crystal, system, method, remark, Ru 3d5/2 XPS peak position on a Fermi-referenced binding-energy scale calibrated with one measured line [eV], Ru 3d5/2 CLS relative to the substrate component [eV]
Ru(0001) with one hcp-bound O atom per four top-layer Ru atoms (2×2 periodicity), "surface Ru atom (bonded to H and 9 Ru; 1.2 Å below the adsorbate-free surface's top heavy atom) beside reacted HI (split into I (on Ru) and H (on Ru)), surface concentration Γ = 0.99 nm⁻²", PBEsol ΔSCF on r²SCAN+rVV10 geometries, "its lab check passed, but had no case like this; other products may be lower", 279.50, -0.49